Simulation summary

## Hf3MoV8 (space group #8), v_Hf× (next to 3 Hf, 1 Mo and 12 V), 36-atom cell, from the pure elements
r²SCAN results
defect formation enthalpy ΔHf: 4.06 eV

## O8SiTi3 (space group #6), Si_Ti× (site 1 of 3), 24-atom cell, from the pure elements
MACE-MPA-0+D3(BJ) (machine-learned potential) results
defect formation enthalpy ΔHf: 0.87 eV

## LaYGaAl (space group F-43m), neutral La-on-Y antisite, 32-atom cell, from the pure elements
PBEsol results
defect formation enthalpy ΔHf: 0.29 eV

## IrRh2V (space group #123), v_V×, 32-atom cell, from the pure elements
HSE06 results
remark: doubtful: it includes the strain energy of another functional's geometry
defect formation enthalpy ΔHf: 4.11 eV